Simulation summary

gaseous SiF3Cl (name: chlorotrifluorosilane) was studied in G0W0@ωB97X-D3(BJ)//ωB97X-D3(BJ) (remark: not checked against measurements), where its ionization energy of occupied level 8, counted from the highest, degenerate levels grouped equals 20.8 eV, its ionization energy of occupied level 9, counted from the highest, degenerate levels grouped equals 26.8 eV, its ionization energy of occupied level 10, counted from the highest, degenerate levels grouped equals 38.4 eV and its ionization energy of occupied level 11, counted from the highest, degenerate levels grouped equals 39.2 eV.
Within harmonic transition-state theory on r2SCAN+rVV10//rev-vdW-DF2, the reaction MoF6* + Si* → MoF5* + SiF* on Si-terminated Mo3Si(110) precovered with 8.9 Si per nm² (1.35 nm² cell) (remark: the same calculation in rev-vdW-DF2 missed its lab check on clean surfaces' barriers; the barrier may be far too high, as the path may not begin at the reactant's lowest pose; the barrier may be too low, as DFT didn't follow the whole path; DFT didn't follow the whole path; may be too fast, as any rise to the separated fragments isn't counted) is found to have a log10 of the forward rate coefficient in s⁻¹ per surface site at 200 °C, for unit coverages of the reactants of -6.6, a log10 of the forward rate coefficient in s⁻¹ per surface site at 300 °C, for unit coverages of the reactants of -3.2 and a log10 of the forward rate coefficient in s⁻¹ per surface site at 400 °C, for unit coverages of the reactants of -0.8.
S on O's site next to W on Hf's site in monoclinic HfO2 (P21/c) (in its lowest form at each charge) was studied in HSE (remark: the supercell may bias an open shell's anisotropy; its two charges lie on unlike sites or axes; not checked against measurements), where its CTL (+1/0) referenced to the valence band edge, cell volume changed hydrostatically by -1.5% equals 3.116 eV, its CTL (+1/0) referenced to the valence band edge, cell volume changed hydrostatically by +1.5% equals 3.433 eV, its ε(+1/0) − E_VBM at -2% biaxial (001) strain equals 3.641 eV, its ε(+1/0) − E_VBM at +2% biaxial (001) strain equals 3.060 eV, its thermodynamic transition level ε(+1/0) relative to the valence band maximum, uniaxial stress along [100] giving -1% strain equals 3.298 eV and its thermodynamic transition level ε(+1/0) relative to the valence band maximum, uniaxial stress along [100] giving +1% strain equals 3.250 eV.
An ordered monolayer of the phosphonic acid C6H6F9O3P (R-PO(OH)2 → RPO3H* + ½ H2, R = 1H,1H,2H,2H-perfluorohexyl) on uncoated RuAl(110) substrate (Γ = 2.66 molecules nm⁻², 1/cell) was studied in r2SCAN+rVV10 on rev-vdW-DF2 geometries (remark: not checked against measurements; r2SCAN+rVV10's magnetism here may be an artefact), where its grafting energy per molecule from the vapour onto the ungrafted surface (favourable when negative) equals -2.29 eV and its work function of the surface without the monolayer equals 4.81 eV.